Calculated properties

r2SCAN meta-GGA run on Ta4RhFe3 (P4/mmm) finished: near-Fermi-level density of states (DOS, window half-width ≈ 0.2 eV) = 0.788 states/eV per atom, spin polarisation near the Fermi level = 37.76 %, largest atomic spin magnetic moment = 1.918 μ_B
DFT (PBEsol) run on Au4MgCa (#216) finished: near-Fermi-level density of states (DOS, window half-width ≈ 0.2 eV) = 0.542 states/eV per atom
HSE06 hybrid DFT run on CoIn4 (Im-3m) finished: near-Fermi-level density of states (DOS, window half-width ≈ 0.2 eV) = 0.336 states/eV per atom, spin polarisation near the Fermi level = 25.46 %, largest atomic spin magnetic moment = 1.637 μ_B
AM05 run on W2NbGe2 (P4/mbm) finished: near-Fermi-level density of states (DOS, window half-width ≈ 0.2 eV) = 0.763 states/eV per atom
DFT-LDA run on Au2Mg2Ba (#139), +0.75% uniaxial deformation along [001] finished: near-Fermi-level density of states (DOS, window half-width ≈ 0.2 eV) = 0.460 states/eV per atom, E_strained − E_unstrained = 0.235 meV per atom, uniaxial stress σ (positive in tension) = 0.439 GPa
DFT (PBEsol) run on Fe4IrCoSi2 (P-4m2) finished: near-Fermi-level density of states (DOS, window half-width ≈ 0.2 eV) = 0.451 states/eV per atom, spin polarisation near the Fermi level = 6.39 %, shear modulus (VRH average) = 93.62 GPa, polycrystalline Young's modulus (Hill) = 249.6 GPa, C11 = 400.6 GPa, C12 = 122.8 GPa
N12 run on InSc2S (#160), [0001]–[1-100] shear strain: +1.12% finished: near-Fermi-level density of states (DOS, window half-width ≈ 0.2 eV) = 0.557 states/eV per atom, Fermi velocity averaged over the Fermi surface = 3.481 10⁵ m/s, E_strained − E_unstrained = 0.451 meV per atom, σ_shear = 0.652 GPa
SCAN run on Al3Pt2Nb (#123) finished: near-Fermi-level density of states (DOS, window half-width ≈ 0.2 eV) = 0.408 states/eV per atom
r2SCAN meta-GGA run on Zr2WVC4 (#166), cell parameters taken from VWTi2C4 finished: near-Fermi-level density of states (DOS, window half-width ≈ 0.2 eV) = 0.315 states/eV per atom
HSE06 hybrid DFT run on Al3Te2Se2 (#12), cell parameters taken from Sc3Te2Se2 finished: near-Fermi-level density of states (DOS, window half-width ≈ 0.2 eV) = 0.227 states/eV per atom
r²SCAN+D3(BJ)-ATM run on MgLa4Ag2Zn (R-3m), +1% uniaxial strain along [0001], other dimensions held finished: near-Fermi-level density of states (DOS, window half-width ≈ 0.2 eV) = 1.032 states/eV per atom, E_strained − E_unstrained = 0.726 meV per atom, uniaxial stress σ (positive in tension) = 0.798 GPa
r2SCAN meta-GGA run on NbLi2F6 (#162) finished: near-Fermi-level density of states (DOS, window half-width ≈ 0.2 eV) = 1.484 states/eV per atom, shear modulus (VRH average) = 32.48 GPa, polycrystalline Young's modulus (Hill) = 83.77 GPa, C11 = 99.88 GPa, C12 = 43.75 GPa, C13 = 48.74 GPa
DFT (PBEsol) run on CaAlBr6 (Fm-3m) finished: near-Fermi-level density of states (DOS, window half-width ≈ 0.2 eV) = 0.913 states/eV per atom
MS-PBEl run on Hg2PdTa (#123), cell parameters taken from ZrPdHg2 finished: near-Fermi-level density of states (DOS, window half-width ≈ 0.2 eV) = 1.040 states/eV per atom
DFT-LDA run on CoTiGe (#186) finished: near-Fermi-level density of states (DOS, window half-width ≈ 0.2 eV) = 1.007 states/eV per atom, relative energy E_rel (reference: P-62m structure) = 25.76 meV per atom
vdW-DF3-opt1 run on tetragonal dimolybdenum boride (#140), uniaxial [001] strain of +1%, laterally clamped finished: near-Fermi-level density of states (DOS, window half-width ≈ 0.2 eV) = 0.709 states/eV per atom
DFT (PBEsol) run on PdNi3Co4 (#187) finished: near-Fermi-level density of states (DOS, window half-width ≈ 0.2 eV) = 1.024 states/eV per atom, spin polarisation near the Fermi level = -69.78 %, largest atomic spin magnetic moment = 1.702 μ_B
DFT (PBEsol) run on LaAlO (P4/nmm), -1% biaxial strain in the (001) plane finished: near-Fermi-level density of states (DOS, window half-width ≈ 0.2 eV) = 0.556 states/eV per atom, E_strained − E_unstrained = 1.687 meV per atom, direction-averaged in-plane stress σip (positive for tension) = -1.140 GPa
MS-PBEl run on Al3HfC2N2 (#12) finished: near-Fermi-level density of states (DOS, window half-width ≈ 0.2 eV) = 0.245 states/eV per atom
WC run on CuZnRh2Ti2 (#12) finished: near-Fermi-level density of states (DOS, window half-width ≈ 0.2 eV) = 0.671 states/eV per atom
r2SCAN meta-GGA run on PtPd3CoRu5 (#25) (remark: doubtful) finished: near-Fermi-level density of states (DOS, window half-width ≈ 0.2 eV) = 1.230 states/eV per atom, spin polarisation near the Fermi level = 3.08 %, largest atomic spin magnetic moment = 1.910 μ_B
r2SCAN meta-GGA run on AgCs2SiBr5Cl (#107) finished: near-Fermi-level density of states (DOS, window half-width ≈ 0.2 eV) = 0.135 states/eV per atom, shear modulus (VRH average) = 12.63 GPa, polycrystalline Young's modulus (Hill) = 32.58 GPa, C11 = 45.90 GPa, C12 = 21.85 GPa, C13 = 17.22 GPa
AM05 run on C40 tantalum disilicide, +2% uniaxial deformation along [11-20] finished: near-Fermi-level density of states (DOS, window half-width ≈ 0.2 eV) = 0.356 states/eV per atom, E_strained − E_unstrained = 6.364 meV per atom, uniaxial stress σ (positive in tension) = 7.066 GPa
HSEsol run on RuAu7 (Fm-3m) finished: near-Fermi-level density of states (DOS, window half-width ≈ 0.2 eV) = 0.511 states/eV per atom